MnInAl<sub>2</sub>Zn<sub>2</sub>S<sub>8</sub> (space group C2/m, #12); PET-OMat-S (machine-learned potential); S-wave velocity of the polycrystalline material 3.089 km/s; Θ<sub>D</sub> (elastic) 383.2 K